First-principles data

crystal & case & theory & N↑ − N↓ in the atom's Voronoi cell [electrons] \\
\hline
Si & Al-Pt pair (AlSi–PtSi), charge 0, spin 1/2, about C1 symmetry, nucleus: Si with 1 Pt at 2.34 Å and 3 Si at 2.34 to 2.39 Å, 4.02 Å from the atom with the most spin & r2SCAN on HSE06 geometries & 0.080 \\